{"compound": "low-cristobalite SiO₂(101) (single-silanol coverage: 4.9 nm⁻²)", "system": "band of the bend of CH bonded to two C and Hf (the 2nd highest in wavenumber of 6 such; one mode per cell) at the reacting site after the step O-H* + HfCp(NMe2)3 → O-Hf(C5H5)(NMe2)2* + HNMe2, computational cell 1.6 nm² in area", "method": "r2SCAN+rVV10", "remark": "such values missed their lab check in r2SCAN+rVV10; the product may have lower forms", "harmonic frequency [cm⁻¹]": 1288, "harmonic freq. (deuterated, H → D) [cm⁻¹]": 1009}
{"compound": "c-Si", "system": "nearest-neighbor C(Si)–Niᵢ pair, charge 0, Cs symmetry, local vibrational mode: the 3rd highest of 3 found about its light atoms", "method": "RPBE at r2SCAN's lattice", "remark": "further local modes may be missing", "vibrational wavenumber in the harmonic approximation using a cell with 64 sites and a single k point [cm⁻¹]": 585}